DFT results

Ru substituting for Ni at the Σ3 (111)[1-10] symmetric tilt grain boundary in CsCl-type NiAl, 1.76 solute atoms per nm² | RPBE (remark: not checked against measurements) | segregation energy from the same sort of site in bulk NiAl (negative if bound) (most stable site) -0.13 eV